Simulation summary

| compound | space group | system | functional | remark | surface energy per unit area [J/m2] |
|---|---|---|---|---|---|
| RhAsS | P213 | (100) surface | r2SCAN+rVV10 | - | 1.5 |
| Pb3Zr5(11-20) surface | P6_3/mcm | - | r2SCAN+rVV10 | - | 1.6 |
| AuSnTi6(2 2 1) surface | Pm-3 | - | r2SCAN meta-GGA | - | 2.0 |
| TlMgCl3 | Pnma | (010) surface | r2SCAN+rVV10 | - | 0.3 |
| GaNO2Zn2(1 3 0) surface | Cmc2_1 | - | r2SCAN meta-GGA | - | 1.4 |
| La4N3 | R-3m | (01-15) surface | r2SCAN+rVV10 | - | 0.9 |
| NaPt4Si4(2 1 0) surface | I422 | - | r2SCAN meta-GGA | - | 1.2 |
| Cu3S3Y(10-11) surface | R-3 | - | r2SCAN meta-GGA | - | 0.6 |
| GaGe2Mg6(0 1 3) surface | Immm | - | r2SCAN meta-GGA | - | 0.7 |
| Ir3Y5(1 0 1) surface | P4/ncc | - | r2SCAN meta-GGA | - | 1.3 |
| Ir2S2Sc7(0 1 3) surface | Imm2 | - | r2SCAN meta-GGA | - | 1.1 |
| NaTl(10-13) surface | P6_3/mmc | - | r2SCAN+rVV10 | - | 0.4 |
| Cs3Hg4(3 1 0) surface | C2/m | - | r2SCAN+rVV10 | - | 0.3 |
| Ba3CdO(3 1 0) surface | I4/mcm | - | r2SCAN+rVV10 | - | 0.6 |
| BBaPd4(1 0 1) surface | Pnma | - | r2SCAN meta-GGA | - | 1.1 |
| GeLa5Sn2(2 0 1) surface | Pbam | - | r2SCAN+rVV10 | - | 0.9 |
| Mo2O11V2(10-11) surface | R-3m | - | r2SCAN+U | - | 0.1 |
| C2Hf2Ta(1 3 1) surface | C2/c | - | r2SCAN meta-GGA | - | 2.1 |
| RbSn3Te4(0 1 0) surface | Cmmm | - | r2SCAN+rVV10 | - | 0.2 |
| Al4Ta11(1 0 1) surface | P2/m | - | r2SCAN meta-GGA | - | 2.5 |
| Ag2CuAsSe4 | I-42m | (211) surface | r2SCAN+rVV10 | - | 0.4 |
| O16Se16SnZn31(3 1 0) surface | C2 | - | r2SCAN meta-GGA | - | 0.6 |
| CaIr4Y(1 1 1) surface | F-43m | - | r2SCAN+rVV10 | - | 2.2 |
| AsLuSe(1 0 0) surface | Pnma | - | r2SCAN+rVV10 | - | 0.6 |
| ScNi6Ge4 | R-3m | (01-12) surface | r2SCAN meta-GGA | - | 1.3 |
| O10Sn3Sr4(1 0 1) surface | I4/mmm | - | r2SCAN meta-GGA | perhaps lowered by a distortion | 1.2 |
| DySbTe3(0001) surface | R3m | - | r2SCAN+rVV10 | may be polar | 0.2 |
| Ta3W5 | Im-3m | (211) surface | r2SCAN meta-GGA | - | 3.6 |
| Nb3Au | Pm-3n | (211) surface | r2SCAN+rVV10 | - | 2.5 |
| TlSbTe2 | R-3m | (21-34) surface | r2SCAN+rVV10 | - | 0.4 |
| O4Sr2Th(1 1 0) surface | Pbam | - | r2SCAN meta-GGA | - | 1.0 |
| O8PbSr6(1 0 0) surface | Fm-3m | - | r2SCAN meta-GGA | - | 0.6 |